DFT results

ZrBr3Cl (P1) by PBE+D3(BJ) => mean nearest-neighbor distance dNN(Br) 2.566 angstrom
ordered CsAuI1.5Br1.5 (Fmm2) by PBE (remark: doubtful) => mean nearest-neighbor distance dNN(Br) 2.497 angstrom, mean nearest-neighbor distance dNN(I) 2.713 angstrom
SnRb2Br3Cl3 (Fmm2) by PBE => mean nearest-neighbor distance dNN(Br) 2.641 angstrom
WK2Br3Cl3 (Fmm2) by r²SCAN => mean nearest-neighbor distance dNN(Br) 2.537 angstrom